## Cu3SiTe4 (I-42m)
r²SCAN+rVV10 results
total magnetic moment per atom: 0.00 μB/atom

## RhPdO2 delafossite
DFT (r2SCAN) results
total magnetic moment per atom: 0.00 μB/atom

## BeTa4B3 (Pmm2)
DFT (r2SCAN) results
total magnetic moment per atom: 0.00 μB/atom

## V2La3N6 (I4/mmm)
DFT (r2SCAN) results
total magnetic moment per atom: 0.00 μB/atom

## SrRbF3 (R3c)
r²SCAN+rVV10 results
total magnetic moment per atom: 0.00 μB/atom

## Hf2ZnAl3 (R-3m)
DFT (r2SCAN) results
total magnetic moment per atom: 0.00 μB/atom

## Bi2Al2Ho5 (Cmce)
r²SCAN+rVV10 results
remark: 4f moments left out; the magnetic order is undecided
total magnetic moment per atom: 0.08 μB/atom

## AsSe2 (P21)
r²SCAN+rVV10 results
total magnetic moment per atom: 0.00 μB/atom

## GaNiLa2 (P21/m)
DFT (r2SCAN) results
total magnetic moment per atom: 0.00 μB/atom

## Zr2NiTe4 (Cm)
r²SCAN+rVV10 results
total magnetic moment per atom: 0.00 μB/atom

## wolframite-type MnMoO4 (P2/c)
r²SCAN+U results
total magnetic moment per atom: 0.00 μB/atom

## GaY2As (Cmcm)
DFT (r2SCAN) results
total magnetic moment per atom: 0.00 μB/atom

## Mn6YGe6 (P6/mmm)
DFT (r2SCAN) results
total magnetic moment per atom: 0.00 μB/atom

## Ir3Ni5 (Cmmm)
DFT-PBEsol results
total magnetic moment per atom: 0.00 μB/atom

## kappa-phase Mo4Zr9O3
DFT (r2SCAN) results
total magnetic moment per atom: 0.00 μB/atom

## Mg6SiO8 (Fm-3m)
DFT (r2SCAN) results
total magnetic moment per atom: 0.00 μB/atom

## Ir3Ni4 (I4/mmm)
DFT (r2SCAN) results
remark: the magnetic order is undecided
total magnetic moment per atom: 0.00 μB/atom

## MgBe2Se3 (Fdd2)
DFT (r2SCAN) results
total magnetic moment per atom: 0.00 μB/atom

## RuTiSr2O6 (P4/mmm)
DFT (r2SCAN) results
remark: the magnetic order is undecided
total magnetic moment per atom: 0.00 μB/atom

## SnBeCu2S4 (I-42m)
DFT (r2SCAN) results
total magnetic moment per atom: 0.00 μB/atom

## AlCuSeS (Pmm2)
r²SCAN+rVV10 results
total magnetic moment per atom: 0.00 μB/atom

## AlIn2As3 (I-4m2)
DFT (r2SCAN) results
total magnetic moment per atom: 0.00 μB/atom

## Mo3TiB4 (Amm2)
DFT (r2SCAN) results
total magnetic moment per atom: 0.00 μB/atom

## Co21In2B6 (Fm-3m)
DFT (r2SCAN) results
total magnetic moment per atom: 0.99 μB/atom

## Ba2GeAs2 (P21/c)
DFT (r2SCAN) results
total magnetic moment per atom: 0.00 μB/atom

## tetragonal tungsten bronze Ta5Ba3O15
DFT (r2SCAN) results
total magnetic moment per atom: 0.00 μB/atom

## Li2GeO3 (Cmc21)
DFT (r2SCAN) results
total magnetic moment per atom: 0.00 μB/atom

## Cu7Ge (Fm-3m)
DFT (r2SCAN) results
total magnetic moment per atom: 0.00 μB/atom

## BaSrSiSe4 (P21/m)
r²SCAN+rVV10 results
total magnetic moment per atom: 0.00 μB/atom

## SnPtY2 (P4/mmm)
r²SCAN+rVV10 results
total magnetic moment per atom: 0.00 μB/atom

## langasite-type Pb3Mn3TeO14P2
r²SCAN+U results
remark: the magnetic order is undecided
total magnetic moment per atom: 0.22 μB/atom

## ScAgBa2O4 (P4/mmm)
DFT (r2SCAN) results
total magnetic moment per atom: 0.00 μB/atom